Simulation summary

| formula | symmetry | theory | electron λ_mfp (300 K, r2SCAN) [nm] |
|---|---|---|---|
| ScBeAlSi₂ | P3m1 | phonons alone in r2SCAN, at 300 K | 14.4 |
| Rb2Pd2PbSn | Pm | phonons alone in r2SCAN, at 300 K | 6.6 |
| SrInSn | P63mc | phonons alone in r2SCAN, at 300 K | 5.3 |
| LiOsBe₃Si | R3m | phonons alone in r2SCAN, at 300 K | 3.4 |
| CaPdAl | Cmcm | phonons alone in r2SCAN, at 300 K | 9.9 |
| CsCl-type TiFe | - | phonons alone in r2SCAN, at 300 K | 37.9 |
| NaLi₂CdTl₂ | P4/mmm | phonons alone in r2SCAN, at 300 K | 6.5 |
| LaGaSi | I4₁md | phonons alone in r2SCAN, at 300 K | 8.0 |
| CoNiSiP | Pmc2₁ | phonons alone in r2SCAN, at 300 K | 8.5 |
| NiCuAl2Si2 | R3m | phonons alone in r2SCAN, at 300 K | 28.7 |
| Ti₂InB₂ | P-6m2 | phonons alone in r2SCAN, at 300 K | 15.1 |
| LaBr2 | I4/mmm | phonons alone in r2SCAN, at 300 K | 7.8 |
| CsSrAu₂Sb₂ | P-3m1 | phonons alone in r2SCAN, at 300 K | 16.3 |
| Y₄P₃ | Pm-3m | phonons alone in r2SCAN, at 300 K | 5.6 |
| ZrGeTe | P4/nmm | phonons alone in r2SCAN, at 300 K | 15.6 |
| NaSn₅ | Pmmm | phonons alone in r2SCAN, at 300 K | 7.0 |